ordered W<sub>0.5</sub>Mo<sub>0.5</sub>Se<sub>1.25</sub>Te<sub>0.75</sub> in P3m1, No. 156, +1.2% shear strain between [11-20] and [1-100] | PBE+D3(BJ) (remark: doubtful: the gap is so narrow that the bands may be inverted) | hole mass (harmonic mean over directions) 1.188 m_e
PdFePtNi in Pmmm | LDA | energy of formation -0.08 eV per atom
Fe<sub>2</sub>PtPdNi<sub>8</sub> in P2/m, No. 10, +1% biaxial strain in the (001) plane | PET-OMat-S (machine-learned potential) | energy relative to the unstrained cell 2.351 meV/atom | mean in-plane stress, positive in tension 3.186 GPa
C15 CaNi<sub>2</sub> | r²SCAN | Poisson's ratio (Hill average) 0.312 | longitudinal speed of sound in a polycrystal 5.248 km/s | transverse speed of sound in a polycrystal 2.742 km/s | elastic Debye temperature 369.8 K
B<sub>4</sub>P<sub>2</sub>AsSb in Pmm2, No. 25, +1% uniaxial strain along [001] | GFN1-xTB (tight binding) | volume 13.4 Å³ per atom
ordered Zr<sub>0.5</sub>Ti<sub>4.5</sub>Ge<sub>3</sub> in Amm2, No. 38, at 3 GPa | LDA | density of states within about 0.4 eV of the Fermi level 0.736 states/eV per atom
CuInSSe in Pmm2, No. 25, -2.25% uniaxial strain along [100], other dimensions held | PBEsol | mean distance to the nearest neighbour 2.353 Å | shortest distance from Se to its first shell of neighbours 2.396 Å | longest distance from Se to its first shell of neighbours 2.575 Å
CaHfO<sub>2</sub>S in P4/mmm, No. 123, at 3 GPa | RPBE | calculated band gap 2.10 eV
ordered CaZr<sub>0.5</sub>Ti<sub>0.5</sub>O<sub>3</sub> in P4/mmm, No. 123 | PBE | bulk modulus 164 GPa
ordered W<sub>0.5</sub>Mo<sub>0.5</sub>Te<sub>2</sub> in C2/m, No. 12, +0.8% uniaxial strain along [001] | rev-vdW-DF2 | calculated smallest direct gap 0.962 eV
Pt<sub>4</sub>NiGe<sub>5</sub> in P3m1, No. 156 | SevenNet-l3i5 (machine-learned potential) | lowest optical phonon at the zone centre (negative if imaginary) 10.62 cm⁻¹
ordered HgS<sub>0.8</sub>Se<sub>0.2</sub> in I-4m2, No. 119 | PET-OMAD-S (machine-learned potential) | elastic constant C44 21.20 GPa | Poisson's ratio (Hill average) 0.387 | longitudinal speed of sound in a polycrystal 3.096 km/s | transverse speed of sound in a polycrystal 1.328 km/s | elastic Debye temperature 150.8 K